Computed values

With r2SCAN, we obtain for niobium diphosphide (C2/m, #12) a shortest distance between two atoms of 2.192 Å.
Calculations on ordered YScAl$_{0.5}$In$_{1.5}$N$_{4}$ (P2, #3) with PBE (remark: doubtful: the cell and its end members may not have kept one structure) yield an energy of mixing from Y2Sc3In3N8 and Y2Al3In3N8 in the Cmm2 structure of 72.92 meV/atom.
Calculations on a neutral vacant oxygen site (VO) (next to 2 Zr) in ordered BaZr$_{0.5}$Ti$_{0.5}$O$_{3}$ (P4mm, #99) (30 atoms per supercell, pure elements as reference) with PBEsol yield a formation energy of 6.67 eV.
Calculations on a 2D sheet of ordered InGa$_{0.5}$Al$_{0.5}$Se$_{3}$ (Cm, #8) (2-layer stack) with rSCAN (remark: doubtful) yield an ionization energy of 5.66 eV.